Simulation summary

## InGaZnO4 in the amorphous phase, O atom (bonded to 2 Ga and 2 Zn at 1.82 to 2.27 Å), sample 2, generated by quenching, no defect introduced
r²SCAN results
remark: such values missed their lab check; a learned potential made the glass
NQCC C_Q for ¹⁷O: 4.31 MHz
EFG tensor asymmetry: 0.56

## amorphous In-Zn oxide (In:Zn = 1:3), O atom (bonded to 4 Zn at 1.96 to 2.14 Å), defect-free, quenched sample 3
r²SCAN results
remark: such values missed their lab check; a learned potential made the glass; the sign means little, as η is near 1
NQCC C_Q for ¹⁷O: -2.22 MHz
EFG tensor asymmetry: 1